Calculated properties

formula, symmetry, case, functional, remark, result
ZrGa2-type Al2Ti, -, "As substituting for Al (As_Al) (site 3 of 3), 1 out of 24", PET-OMat-S (machine-learned potential), -, substitution energy 0.22 eV
In6Ga2As7Sb, Cm, "neutral As-on-Ga antisite (site 2 of 2), 48-atom cell", r2SCAN0, -, calculated widest gap near the Fermi level 0.377 eV; calculated gap between filled and empty levels 0.377 eV
Cu3Mo2O9, P-1, "W substituting for Mo (W_Mo) (site 2 of 2), 1 out of 4", PBEsol, doubtful: two programs disagree under PBEsol, density of states within about 0.4 eV of the Fermi level 0.212 states/eV per atom; net spin moment of the cell 3.956 μB
(100) MoPt4 surface, I4/m, 9.3-Å-thick slab, HISS, -, density of states within about 0.2 eV of the Fermi level 0.559 states/eV per atom
(010) Al4Cu5Ni surface, Cm, 6.1-Å-thick slab, PBEsol, -, surface energy 1.60 J/m²
beta-YPS, C2/m, "Li substituting for Si (Li_Si), 1 out of 6", GAM, -, net spin moment of the cell 3 μB; largest spin moment on one atom 0.697 μB
CdPb4S5, Immm, -, PBEsol, -, lowest optical phonon at the zone centre (negative if imaginary) -40.82 cm⁻¹
VNiGe, P21/m, "(001) surface, 20.1 Å film", TM, -, calculated band gap 0.00 eV
Al2O7Rb2Sb2, P-3m1, "Cl substituting for O (Cl_O) (5-fold site), 1 out of 14", PBE0, -, calculated gap between filled and empty levels 2.218 eV; net spin moment of the cell 1 μB; largest spin moment on one atom 0.497 μB
(100) MoN4Ti4 surface, I4/m, 9.9-Å-thick slab, r2SCAN, -, mean distance to the nearest neighbour 2.016 Å; distance between the film's outermost nuclei 9.336 Å; shortest distance between two atoms 1.924 Å
(11-20) ordered BaSe0.5Te0.5 surface, R-3m, 19.0-Å-thick slab, PBEsol+D3, -, electron affinity 1.84 eV
(11-20) Co5NiRu surface, R3m, 5.0-Å-thick slab, PET-OMat-S (machine-learned potential), -, surface energy 2.41 J/m²